Computed values

| formula | system | method | Bader charge of C (ground state) [e] | Bader charge of C (with the core hole, counting its charge) [e] | adsorbate's gain of Bader electrons with the core hole (which overstates the charge transfer) |
|---|---|---|---|---|---|
| clean Pt(111) surface | C atom (bonded to 3 H and C; C-C 1.49 Å) of intact adsorbed acetylacetone (enol), surface coverage 0.94 nm⁻² | r2SCAN on r2SCAN+rVV10 geometries | -0.01 | -1.15 | 0.56 |